{"compound": "BaGaP2O8", "space_group": "C2/m", "system": "S substituting for P, 1 in 8", "method": "r²SCAN+D4", "remark": "doubtful: it includes the strain energy of another functional's geometry", "substitution energy [eV]": 1.14}